First-principles data

α-cristobalite SiO2(101) with a single-silanol surface concentration of 4.9 × 10¹⁴ cm⁻², reaction Ge-O-H* + LaCp3 → Ge-O-La(C5H5)2* + CpH (next cycle's ligand exchange; following O-H* + GeCl4 → O-GeCl3* + HCl and then O-GeCl3* + H2O → O-GeCl2(OH)* + HCl and then O-GeCl2(OH)* + H2O → O-GeCl(OH)2* + HCl and then O-GeCl(OH)2* + H2O → O-Ge(OH)3* + HCl; the grafted Ge is bonded to one O of the surface), calculated in a cell of 1.63 square nanometers | transition-state theory on rev-vdW-DF2//r²SCAN+rVV10 (remark: r2SCAN+rVV10 missed its lab check on barriers; the products lie above the transition state) | log10 surface reaction rate constant (s⁻¹, from the adsorbed state, 100 °C): 7.5 | log10 surface reaction rate constant (s⁻¹, from the adsorbed state, 200 °C): 8.7 | log10 surface reaction rate constant (s⁻¹, from the adsorbed state, 300 °C): 9.5 | log10 surface reaction rate constant (s⁻¹, from the adsorbed state, 400 °C): 10.0